Computed values

PBEsol on r2SCAN+rVV10 geometries run on isolated slab with 6 metal-atom layers built from bulk P21/c HfO2 in the (001) orientation, 2×1 cell, bare, 2 Dy on Hf sites and 1 O vacancy per 53 Å² cell, dopants in the middle layers (remark: not checked against measurements) finished: Dy incorporation energy per Dy (bixbyite Dy2O3 in, monoclinic HfO2 out) = 0.771 eV per Dy, vacuum-level step change abs(ΔE_vac(doped) − ΔE_vac(undoped)) = 0.43 eV
r2SCAN+rVV10 run on isolated slab with 6 metal-atom layers built from bulk P21/c Hf0.5Zr0.5O2 in the (-111) orientation, Hf and Zr alternating by plane, bare surfaces, substitutional Dy on Hf (2) and O vacancies (1) per 44 Å² cell, dopants in the middle of the film (remark: not checked against measurements) finished: Dy incorporation energy per Dy (bixbyite Dy2O3 in, monoclinic HfO2 out) = 0.728 eV per Dy, vacuum-level step change abs(ΔE_vac(doped) − ΔE_vac(undoped)) = 0.16 eV